Calculated properties

At the r²SCAN+rVV10 level, SnKAs (space group P6₃mc) shows a heat of formation of -0.50 eV per atom.
At the r²SCAN+rVV10 level, ScLiTe₂ (space group P-3m1) shows a heat of formation of -1.40 eV per atom.
At the r2SCAN meta-GGA level, CsSbF₆ (space group P-31c) shows a heat of formation of -2.77 eV per atom.
At the r²SCAN+rVV10 level, RuCsBr₆ (space group R-3m) shows a heat of formation of -0.75 eV per atom.
At the r2SCAN meta-GGA level, GdAu6Cd (space group Fm-3m) shows a heat of formation of -0.31 eV per atom.
At the r²SCAN+rVV10 level, BaCaSb (space group I4/mmm) shows a heat of formation of -1.16 eV per atom.
According to r²SCAN+U, CrVOF3 (space group P1) has a heat of formation of -2.73 eV per atom.
According to r2SCAN meta-GGA, Cd₄NiCa₅ (space group P-1) has a heat of formation of -0.25 eV per atom.
At the r²SCAN+U level, Fe₄MnLi₃O₈ (space group P1) shows a heat of formation of -1.85 eV per atom.
According to HSE06+D3, TiNa₂Se₃ (space group C2/m) has a heat of formation of -1.33 eV per atom.
At the r²SCAN+rVV10 level, ZrSmKO₄ (space group Pc) shows a heat of formation of -3.25 eV per atom.
According to r2SCAN meta-GGA, CaZrAsN (space group R-3m) has a heat of formation of -1.38 eV per atom.